Simulation summary

Formula; Symmetry; Functional; Optical absorption per unit volume of a small spherical particle in water between 400 and 700 nm [μm²/μm³]; Optical absorption per unit volume of a small spherical particle in water between 700 and 1350 nm [μm²/μm³]
Mg4Pt3Au; P4/mmm; r2SCAN; 18; 3.5
Zr-Ta-Rh compound Zr2TaRh3; Immm, orthorhombic; r2SCAN; 11; 4.6
Cu7Si; Fm-3m; r2SCAN; 20; 2.3
ThBi; Pm-3m; r2SCAN+rVV10; 8.5; 4.0
Sr-La-Au compound SrLa2Au2; P4/mbm, tetragonal; r2SCAN; 35; 5.7
Sc-Hf-Al compound ScHf4Al; C2/m, monoclinic; r2SCAN; 16; 4.7
Rh-Pt-Sn compound RhPtSn; P63/mmc, hexagonal; r2SCAN; 18; 5.8
Sc-Ti-Rh compound ScTiRh2; P4/mmm, tetragonal; r2SCAN; 14; 6.8
Pd-Cu-Au compound Pd2Cu5Au2; C2/m, monoclinic; r2SCAN; 22; 4.3
Pd-Sn compound Pd5Sn; Cmme, orthorhombic; r2SCAN; 19; 4.0
Sr-Pd-Cu compound Sr2Pd3Cu; R-3m, rhombohedral; r2SCAN; 20; 6.5
Sr-La-Mg compound SrLa2Mg; Immm, orthorhombic; r2SCAN; 25; 5.2
Ca3Ni6PtB2 (calcium nickel platinum boride); R-3m, rhombohedral; r2SCAN; 22; 4.9
Ag-Zn-Ga compound Ag6ZnGa2; C2/m, monoclinic; r2SCAN; 16; 2.2
ScAu6Zn8; R-3; r2SCAN; 13; 5.2
TiPt6Sb (titanium platinum antimonide); P4/mmm, tetragonal; r2SCAN; 8.1; 2.9
Mg2AgAu5; I4/mmm; r2SCAN; 26; 1.4
La2IrSi3 (lanthanum iridium silicide); P6/mmm, hexagonal; r2SCAN; 14; 6.0
Ir-Pt-Ag compound IrPt2Ag; R-3m, rhombohedral; r2SCAN; 13; 2.1
Sc-Zr-Ir compound ScZr5Ir6; C2/m, monoclinic; r2SCAN; 14; 4.6
Ta-Rh-Ir-Al compound TaRhIrAl; I-4m2, tetragonal; r2SCAN; 8.2; 3.4
La2GaP; Cmcm; r2SCAN+rVV10; 15; 6.6
Y2Rh2Ir3B4 (yttrium rhodium iridium boride); Fmmm, orthorhombic; r2SCAN; 14; 3.8
HfPt5Si (hafnium platinum silicide); P4/mmm, tetragonal; r2SCAN; 7.5; 2.1